We ran r2SCAN+rVV10//rev-vdW-DF2 on CH$_{3}$OH adsorbed on the Al/Cu-terminated (101) surface of θ-CuAl$_{2}$ (remark: the same calculation in rev-vdW-DF2 missed its lab check on binding energies) and found that its harmonic ΔG$_{ads}$ at 200 °C, 10 Pa is 0.34 eV, its harmonic ΔG$_{ads}$ at 300 °C, 10 Pa is 0.57 eV and its harmonic ΔG$_{ads}$ at 400 °C, 10 Pa is 0.80 eV.

When cyclo[C(CHCH3)CHCHCHCH] adsorbed on Ni-terminated δ-Ni2Si(100) (axes b < a < c) precovered with 15.3 Si per nm² (simulation cell of 1.05 nm² in the surface plane) is calculated with RPBE//rev-vdW-DF2 (remark: the same calculation in rev-vdW-DF2 missed its lab check on clean surfaces), the binding energy to the surface (negative if bound) is -0.68 eV and the adsorption energy penalty vs. the clean surface (positive = weaker binding) is 0.44 eV.

When the recoil ejection of O from the surface of adsorbate-free α-Al$_{2}$O$_{3}$(0001) (PKA: O, 3 O-Al bonds to the surface, depth 0.14 Å below the highest atom, recoil energy 15.08 eV at polar angle 50° from the outward normal, random unblocked azimuth, 1.37 nm² cell, 0 K, single MD trajectory) is calculated with r2SCAN molecular dynamics, the displacement of O along the outward surface normal after 6.21 fs is 0.53 Å, the displacement of O along the outward surface normal after 12.51 fs is 1.03 Å, the displacement of O along the outward surface normal after 19.26 fs is 1.52 Å, the displacement of O along the outward surface normal after 26.87 fs is 2.04 Å, the displacement of O along the outward surface normal after 35.14 fs is 2.57 Å and the displacement of O along the outward surface normal after 42.84 fs is 3.03 Å.

When a gain peak (mostly the rock of CH3 bonded to N; the highest in wavenumber of 3 such) in the infrared difference spectrum (after less before, reacting groups only, field normal to the surface, 20 cm-1 line width) of the step C-H* + Hf(NMe2)4 → C-Hf(NMe2)3* + HNMe2 on diamond(111) with one C–H bond at each surface C atom (lateral cell size 0.9 nm²) is calculated with r2SCAN+rVV10 (remark: not checked against measurements; the product may have lower forms), the per-cell gain in infrared absorption intensity, given as that of one equally tall line is 11 km/mol.